Computed values

With PBEsol, we obtain for carbon atoms randomly occupying nickel lattice sites in trigonal Al$_3$Ni$_2$ (space group #164) (6.0 per 100 lattice sites, or 15% of the Ni sites) (remark: many defects may have changed form on relaxing; a cell changed shape, which a film might not allow) a mass density of 4.59 g/cm^3 and a relative volume difference from the pristine crystal with the same number of sites (uncertain by 0.5 percentage points or more) of -1.1 %. Calculations on the Mn(C$_9$H$_9$S)(CO)$_3$ crystal (molecular crystal, space group P21/m, 2 formula units per primitive cell) with rev-vdW-DF2 yield a ρ of 1.674 g/cm^3, a lattice parameter along the unique axis of 9.081 angstrom and a lowest optical phonon frequency at Γ of 49 cm^-1. Calculations on rhenium atoms randomly occupying nickel lattice sites in cubic AlNi (space group #221) (2.8 per 100 lattice sites, or 6% of the Ni sites) with PBEsol yield a mass density of 6.49 g/cm^3 and a relative volume difference from the pristine crystal with the same number of sites (uncertain by 0.5 percentage points or more) of 1.8 %. With r²SCAN+rVV10, we obtain for the tetragonal (P42/nmc) phase of HfO$_2$ with cation-site Al on 3.12% of cation sites and anion-site H on 1.56% of anion sites (stress-free, one quasi-random Hf31AlO63H cell) (remark: the tetragonal cell is distorted, and is tetragonal only on average) a ρ of 10.282 g/cm^3 and an effective polar-mode frequency of 259 cm^-1.